Simulation summary

At the r²SCAN level, the niobium vanadium oxide Nb3VO8 (space group Cmmm, No. 65) (-3% [010] uniaxial strain) (remark: not the ground state) shows a D(E) averaged from about 0.4 eV below to about 0.4 eV above EF of 0.296 states/eV per atom, a degree of spin polarisation around EF of 69.67 %, a ΔE vs. the undeformed cell of 13.26 meV/atom and a σ (uniaxial, tension positive) of -12.35 GPa.